Computed values

When tetragonal InSbTi (space group No. 129) is calculated with PBEsol, the ΔH$_f$ is -0.2 eV atom⁻¹.
When tetragonal In$_5$Li (space group No. 123) is calculated with PBEsol, the ΔH$_f$ is -0.1 eV atom⁻¹.
We ran vdW-DF-C09 on tetragonal Al$_3$Cu$_2$Rh (space group No. 123) and found that its ΔH$_f$ is -0.5 eV atom⁻¹.
We ran r2SCAN on tetragonal In$_3$Ta (space group No. 139) and found that its ΔH$_f$ is 0.2 eV atom⁻¹.
When orthorhombic CdInSrZn$_2$ (space group No. 44) is calculated with r2SCAN, the ΔH$_f$ is -0.3 eV atom⁻¹.
We ran rSCAN on tetragonal Ge$_2$MoRu$_3$ (space group No. 123) and found that its ΔH$_f$ is -0.1 eV atom⁻¹.
When Sc4ZrN4 (space group I4/m) is calculated with OFR2 (remark: doubtful: it includes the strain energy of another functional's geometry), the ΔH$_f$ is -1.9 eV atom⁻¹.
We ran PET-MAD-S 1.6 (machine-learned potential) on trigonal Be$_3$Hg$_3$Se$_4$Te$_2$ (space group No. 156) and found that its ΔH$_f$ is -0.4 eV atom⁻¹.
When triclinic ordered Al$_{0.5}$Ga$_{1.5}$Te$_3$ (space group No. 1) is calculated with HSE06, the ΔH$_f$ is -0.5 eV atom⁻¹.
When monoclinic As$_2$BaHfO$_8$ (space group No. 12) is calculated with r²SCAN+D3(BJ)-ATM, the ΔH$_f$ is -2.4 eV atom⁻¹.
When monoclinic ordered Hf$_2$In$_{0.5}$Ga$_{0.5}$ (space group No. 12) is calculated with HSE06, the ΔH$_f$ is -0.3 eV atom⁻¹.
We ran rev-vdW-DF2 on orthorhombic AsGa$_6$Sb$_5$ (space group No. 25) (remark: doubtful: it includes the strain energy of another functional's geometry) and found that its ΔH$_f$ is -0.1 eV atom⁻¹.
When tetragonal CoRu$_2$W (space group No. 123) is calculated with MS2, the ΔH$_f$ is 0.0 eV atom⁻¹.
When trigonal Al$_4$Cu$_2$IrRu (space group No. 156) is calculated with HSE06, the ΔH$_f$ is -0.5 eV atom⁻¹.
When monoclinic Br$_6$HfTl$_2$ (space group No. 12) is calculated with optB88-vdW (remark: doubtful: it includes the strain energy of another functional's geometry), the ΔH$_f$ is -1.5 eV atom⁻¹.
When HfTi3N4 (space group Pmmm) is calculated with rSCAN (remark: doubtful: it includes the strain energy of another functional's geometry), the ΔH$_f$ is -2.0 eV atom⁻¹.
We ran MS0 on CaMgTl2 (space group Fm-3m) and found that its ΔH$_f$ is -0.4 eV atom⁻¹.
When monoclinic Au$_2$Ga$_2$S$_3$Se (space group No. 5) is calculated with r²SCAN+rVV10 (remark: doubtful: it includes the strain energy of another functional's geometry), the ΔH$_f$ is -0.5 eV atom⁻¹.
We ran rev-vdW-DF2 on BaSrAl4 (space group Imm2) (remark: doubtful: it includes the strain energy of another functional's geometry) and found that its ΔH$_f$ is -0.3 eV atom⁻¹.
We ran r²SCAN-L on orthorhombic B$_2$FeMn$_3$ (space group No. 42) (remark: doubtful: it includes the strain energy of another functional's geometry) and found that its ΔH$_f$ is -0.3 eV atom⁻¹.
We ran PBEsol on trigonal Cd$_3$Hg$_3$S$_2$Se$_4$ (space group No. 156) and found that its ΔH$_f$ is -0.4 eV atom⁻¹.
When tetragonal GeSiW (space group No. 107) is calculated with HSE06, the ΔH$_f$ is -0.1 eV atom⁻¹.
We ran r2SCAN on Ru2AgNi (space group P4mm) and found that its ΔH$_f$ is 0.3 eV atom⁻¹.
When trigonal Fe$_5$HfS$_6$ (space group No. 162) is calculated with rSCAN (remark: not the ground state; doubtful: it includes the strain energy of another functional's geometry), the ΔH$_f$ is -0.5 eV atom⁻¹.
We ran PET-OMAD-S (machine-learned potential) on cubic GaPtTa (space group No. 216) and found that its ΔH$_f$ is -0.6 eV atom⁻¹.
We ran r2SCAN on rhombohedral KRhS$_2$ (space group No. 166) and found that its ΔH$_f$ is -0.6 eV atom⁻¹.
When trigonal O$_2$SeYb$_2$ (space group No. 164) is calculated with MACE-MPA-0 (machine-learned potential) (remark: doubtful: it relaxed to a cell whose proportions differ from the given one's by over 8%), the ΔH$_f$ is -2.2 eV atom⁻¹.
We ran SCAN on orthorhombic AgBr$_4$Cu$_2$K (space group No. 23) and found that its ΔH$_f$ is -0.8 eV atom⁻¹.
When orthorhombic Cu$_4$K$_4$SSe$_3$ (space group No. 44) is calculated with LDA (remark: doubtful: it includes the strain energy of another functional's geometry), the ΔH$_f$ is -0.7 eV atom⁻¹.
When BaAu5Zn (space group I-4m2) is calculated with r2SCAN, the ΔH$_f$ is -0.4 eV atom⁻¹.
We ran r²SCAN+rVV10+SOC on rhombohedral Cd$_3$Hg$_2$SSe$_4$ (space group No. 160) and found that its ΔH$_f$ is -0.5 eV atom⁻¹.
We ran r²SCAN+SOC on orthorhombic Hf$_2$Ti (space group No. 65) and found that its ΔH$_f$ is 0.2 eV atom⁻¹.